DFT results

1. unsupported (011) nanosheet comprising 16 cationic layers of m-HfO$_2$ (P21/c), bare: r2SCAN+rVV10 (remark: not checked against measurements) mean effective coordination number CN_eff for cation plane 1 from the top surface and its counterpart from the bottom surface 5.3, mean effective coordination number CN_eff for cation plane 2 from the top surface and its counterpart from the bottom surface 6.4, mean effective coordination number CN_eff for cation plane 3 from the top surface and its counterpart from the bottom surface 6.8, mean effective coordination number CN_eff for cation plane 4 from the top surface and its counterpart from the bottom surface 6.8, mean effective coordination number CN_eff for cation plane 5 from the top surface and its counterpart from the bottom surface 6.8, mean effective coordination number CN_eff for cation plane 6 from the top surface and its counterpart from the bottom surface 6.8